At the DFT (r2SCAN) level, an In atom (bonded to 5 O; to 6 O without the defect; 2.29 Å from the defect) at an O vacancy (charge 0; the missing O was bonded to 3 In and 1 Zn; nearest metals Zn at 1.6 Å, In at 1.6 Å, In at 2.3 Å, In at 2.5 Å and Ga at 3.6 Å) in amorphous InGaZnO<sub>4</sub> (a-InGaZnO<sub>4</sub>) (remark: not checked against measurements; a learned potential made the glass; with the core hole its sign may differ) shows an initial-state In 1s binding-energy shift (relative to its element's mean in the defect-free film) of 0.39 eV and an initial-state In 1s binding-energy shift (relative to the same atom without the defect) of 0.42 eV.